{"compound": "aqueous [Ni(C3H4N2)(OH)(H2O)4]⁺", "system": "octahedral, triplet, ligand bound by 1 ring N, protonated at ring N; ligand, in any protonation state: imidazole", "method": "B3LYP-D4/C-PCM with no outer waters", "length of the bond between Ni and the ring N of the ligand [Å]": 2.045, "length of the Ni–O(H) bond [Å]": 2.007, "shortest Ni–OH2 bond length [Å]": 2.135, "maximum Ni–O(water) bond length [Å]": 2.189}
{"compound": "reaction Cu(hfac)(vtms)* → Cu(vtms)* + hfac* on Al-terminated θ-CuAl2(001) precovered with 5.5 CH3 per nm²", "system": "1.83 nm² cell, hfac: hexafluoroacetylacetonate, vtms: vinyltrimethylsilane, SiC5H12", "method": "optB88-vdW//rev-vdW-DF2", "remark": "the same calculation in rev-vdW-DF2 missed its lab check on clean surfaces' barriers; the surface itself rearranges; the layer rearranges into a higher form than its reference, and a lower one may exist", "saddle-point energy with respect to the gaseous reactant [eV]": -2.33, "ΔEa,app (covered − clean), with gas-phase reference states [eV]": 1.27}
{"compound": "an antiparallel bilayer of boron phosphide on WS2 in AbA Ba stacking", "system": "sites lettered from the bottom, anions in capitals, strained to a common lattice", "method": "HSE06-D3(BJ) on r2SCAN+rVV10 geometries", "remark": "not checked against measurements", "change in electrostatic potential from the bottom vacuum to the top vacuum [mV]": 58.0}
{"compound": "clean Si₀.₅Ge₀.₅(100)-p(2×2) with buckled dimers", "system": "C atom (bonded to O and 2 C, and to Ge of the surface) of intact adsorbed hexafluoroacetylacetone (enol), adsorbate coverage of 0.82 per nm²", "method": "PBEsol ΔSCF on r2SCAN+rVV10 geometries", "remark": "not checked against measurements; one random arrangement of the alloy", "C 1s binding energy shift relative to C bonded to O and 2 C in gas-phase Hhfac (heavy-atom neighbors at 1.31, 1.36 and 1.52 Å) [eV]": -3.02}
{"compound": "amorphous HfO₂ with 6.7×10¹⁴ OH/cm²", "system": "reaction O-H* + Hf(MeCp)2Me2 → O-Hf(MeCp)2Me* + CH4 (Hf(MeCp)2Me2 = dimethylbis(methylcyclopentadienyl)hafnium) at a full inhibitor layer of (dimethylamino)trimethylsilane (bound by SiMe3(NMe2) + H* → SiC3H9* + C2H7N; 2.5 per nm²), cell footprint 1.19 nm²", "method": "rev-vdW-DF2//r2SCAN+rVV10", "remark": "not checked against measurements; a surface atom is drawn up, over an unknown barrier; an unconfirmed saddle; one patch of a glass that a learned potential made", "apparent barrier (transition state vs. separated reactants) [eV]": 1.68, "activation barrier from the adsorbed state [eV]": 2.34, "TS energy on the inhibited surface relative to that on the uninhibited surface, each at its best site [eV]": 1.97}
{"compound": "amorphous multicomponent oxide with In, Ga and Zn cations in a mole ratio of 10:1:1", "system": "In atom (with a share of the trapped electrons; neighbours O at 2.12, 2.16, 2.18, 2.25 and 2.48 Å; nearest metal In at 2.74 Å; 5.03 Å from the defect) at interstitial H (charge -1; as a hydroxyl; nearest metals In at 2.6 Å, Zn at 2.6 Å, In at 2.7 Å, In at 2.8 Å and Zn at 2.9 Å)", "method": "r2SCAN ΔSCF", "remark": "not checked against measurements; a learned potential made the glass; it may ionize in a larger cell; metals trap two of the electrons, and in HSE06 such forms are almost never as stable as charge +1; without the cell's charged background, about 0.2 eV higher per unit of positive charge", "XPS chemical shift ΔEb of the In 3d level relative to its mean in the defect-free film [eV]": -0.64}
{"compound": "gas-phase ion-pair formation e⁻ + Si(vinyl)4 → Si(vinyl)3⁺ + C2H3⁻ + e⁻", "method": "PBE0-D3(BJ)//ωB97X-D3(BJ)", "remark": "not checked against measurements", "thermodynamic threshold energy at 0 K [eV]": 9.47}
{"compound": "pristine Mo(110)", "system": "MoCl5 adsorbed on a full inhibitor layer of methanethiol (bound by MeSH → CH3S* + ½ H2; 7.8 per nm²), cell footprint 1.54 nm²", "method": "transition-state theory on optB88-vdW//r2SCAN+rVV10", "remark": "not checked against measurements; each molecule is taken to wait as the bound ion; the adsorbed precursor is ionized, so this holds only at about one per cell; with estimated vibrations", "Arrhenius Ea for molecular desorption at 400 °C [eV]": 2.15, "lg(k_des/s⁻¹), molecular desorption, T = 250 °C": -3.9, "lg(k_des/s⁻¹), molecular desorption, T = 400 °C": 0.7, "lg(k_des/s⁻¹), molecular desorption, T = 550 °C": 3.7}
{"compound": "reduced-density amorphous InGaZnO₄ (ρ = 5.24 g cm⁻³)", "system": "O atom (neighbours Ga at 1.86 Å (which has 3 O), Zn at 1.87 Å (4 O), In at 2.06 Å (6 O); 2.84 Å from the defect) at an O vacancy (charge 0; the missing O was bonded to 1 In, 1 Ga and 1 Zn; nearest metals Ga at 1.4 Å, Zn at 1.8 Å, In at 2.2 Å, Zn at 3.0 Å and In at 3.5 Å), broadening = 1 eV, energy calibrated to expt. ZnO peak", "method": "r2SCAN with half a core hole", "remark": "not checked against measurements; a learned potential made the glass", "σ_peak (O K-edge absorption, 1st of 2 peaks) [Mb]": 1.07, "σ_abs at O K-edge peak 2 of 2 [Mb]": 1.00}
{"compound": "surface-hydroxylated (0001) α-Al₂O₃ (areal density of bridging OH = 15.3 nm⁻²)", "system": "Mo atom (in C10H24MoN3; bonded to 3 N, and to O of the surface) of the adsorbed product of the step O-H* + Mo(NtBu)2(NMe2)2 → O-Mo(NtBu)2(NMe2)* + HNMe2, adsorbate coverage of 0.73 per nm²", "method": "r2SCAN ΔSCF on r2SCAN+rVV10 geometries", "remark": "not checked against measurements; the product may have lower forms; less sure for a transition metal in a compound", "core-level Mo 3d5/2 binding-energy shift (relative to Mo bonded to 4 N in gaseous Mo(NtBu)2(NMe2)2) [eV]": -0.17, "initial-state part of the Mo 3d5/2 shift (relative to Mo bonded to 4 N in gaseous Mo(NtBu)2(NMe2)2) [eV]": 0.53, "final-state (screening) part of the Mo 3d5/2 shift (relative to Mo bonded to 4 N in gaseous Mo(NtBu)2(NMe2)2) [eV]": -0.70}
{"compound": "wurtzite Al0.75Sc0.25N with Zn on 8.33% of the cation sites and Zr on 8.33% of the cation sites", "system": "stress-free, one quasi-random Al28Sc12Zr4Zn4N48 cell", "method": "DFT-r2SCAN", "remark": "the same calculation in r2SCAN+rVV10 missed its lab check", "ordinary component of the high-frequency dielectric tensor, E ⊥ c": 5.25, "εzz^∞ (z ∥ c)": 5.53}
{"compound": "N₂H₄ adsorbed on θ-TaN(0001) whose next N layer is fully replaced by NH", "system": "not dissociated, surface concentration 1.12E14 cm-2", "method": "r2SCAN+rVV10", "remark": "an idealized termination", "closest H···N hydrogen-bonding contact, surface N-H as donor [Å]": 2.17, "largest N-H bond length change upon adsorption [Å]": 0.006, "largest-magnitude change in N-N bond length on adsorption (signed) [Å]": 0.000}
{"compound": "amorphous In-Zn oxide (In:Zn = 1:2)", "system": "In atom (neighbours O at 2.12, 2.12, 2.18 and 2.30 Å; nearest metal Zn at 3.00 Å; 2.17 Å from the defect) with the most spin in its sphere at an O vacancy (charge +1; the missing O was bonded to 1 In and 3 Zn; nearest metals In at 2.2 Å, Zn at 2.4 Å, Zn at 2.5 Å, Zn at 2.6 Å and Zn at 3.3 Å)", "method": "HSE06 on r2SCAN geometries", "remark": "not checked against measurements; a learned potential made the glass; the structure isn't a minimum in HSE06; it may ionize in a larger cell; this method's Ga and In couplings were 30 to 70% too small in two measured radicals; the isotropic part lacks core polarization; this form is never the stable one in HSE06", "¹¹⁵In hyperfine tensor average (Axx + Ayy + Azz)/3 [MHz]": 3959, "A_min(¹¹⁵In) (hyperfine principal value of smallest magnitude) [MHz]": 3869, "¹¹⁵In A-tensor principal value (middle by absolute value) [MHz]": 3877, "largest-magnitude principal value of the ¹¹⁵In hyperfine tensor [MHz]": 4130}
{"compound": "adsorbed CH₃NCH on Al/Co-terminated CoAl(110)", "method": "optB88-vdW//rev-vdW-DF2", "remark": "the same calculation in rev-vdW-DF2 missed its lab check", "E_form (ref. CH₄(g), NH₃(g), H₂(g)) [eV]": 1.29}
{"compound": "Si(100)-(2×1), with one H on each dimer atom", "system": "etch step H2O2(g) → OH (on the site's neighbour Si) + OH (on the site's own Si), with the surface's Si-Si parted (the first reaction of H2O2 near the Si-O back bond of (*O)2(*SiH)SiH; O inserted in two of its back bonds), 1.18 nm² cell", "method": "r2SCAN+rVV10", "remark": "its k-points omit Γ, so the gap may be too wide", "highest occupied level of the slab relative to the vacuum level before reaction [eV]": -5.26, "slab LUMO energy vs. vacuum before the reaction step [eV]": -3.48}
{"compound": "amorphous multicomponent oxide with In, Ga and Zn cations in a mole ratio of 4:1:1", "system": "O atom (of a hydroxyl; neighbours Zn at 1.92 Å (which has 5 O), In at 2.26 Å (5 O); H at 0.974 Å; 0.97 Å from the defect) at interstitial H (charge -1; as a hydroxyl; nearest metals Zn at 2.5 Å, In at 2.8 Å, In at 2.8 Å, Ga at 3.0 Å and Ga at 3.1 Å)", "method": "HSE06 ΔSCF on r2SCAN geometries", "remark": "a learned potential made the glass; it may ionize in a larger cell; metals trap two of the electrons, and in HSE06 such forms are almost never as stable as charge +1; without the cell's charged background, about 0.2 eV higher per unit of positive charge", "XPS chemical shift ΔEb of the O 1s level relative to its mean in the defect-free film [eV]": 0.42}